DFT results

AM05+U run on Ir4ScMg (F-43m), at the lattice parameters of MgYIr4 finished: D(E) averaged from about 0.2 eV below to about 0.2 eV above E_F = 0.925 states/eV per atom
LAK run on A15 V3Au (Pm-3n), +1.5% biaxial strain in the (111) plane, other dimensions held finished: D(E) averaged from about 0.2 eV below to about 0.2 eV above E_F = 1.446 states/eV per atom
DFT (PBEsol) run on In3AuTi4 (P4/mmm) finished: D(E) averaged from about 0.2 eV below to about 0.2 eV above E_F = 0.874 states/eV per atom
DFT (r2SCAN) run on Zn4Au5Hf (P4/mmm), under biaxial strain of +2% in the (001) plane, other dimensions fixed finished: D(E) averaged from about 0.2 eV below to about 0.2 eV above E_F = 0.378 states/eV per atom, average in-plane stress (tensile positive) = 4.970 GPa
DFT (PBEsol) run on Nb4CrMoB4 (P4/m), on the lattice of Nb4CrCuB4 finished: D(E) averaged from about 0.2 eV below to about 0.2 eV above E_F = 0.331 states/eV per atom, G_H = 214.9 GPa, polycrystalline Young's modulus (Hill) = 525.5 GPa, elastic tensor component C11 = 627.8 GPa, elastic tensor component C12 = 152.5 GPa, elastic tensor component C13 = 189.2 GPa
PBEsol+SOC run on RuNb2 (P-3m1) finished: D(E) averaged from about 0.2 eV below to about 0.2 eV above E_F = 0.489 states/eV per atom
MS1 run on Ga3NbCr4 (I4/mmm) finished: D(E) averaged from about 0.2 eV below to about 0.2 eV above E_F = 0.336 states/eV per atom, spin polarisation of the electronic states near the Fermi level = -50.36 %, largest on-site spin moment = 2.546 Bohr magnetons
TM run on tetragonal YC2, uniaxial [110] strain of +2% finished: D(E) averaged from about 0.2 eV below to about 0.2 eV above E_F = 0.260 states/eV per atom, mean Fermi speed = 9.115 10⁵ m/s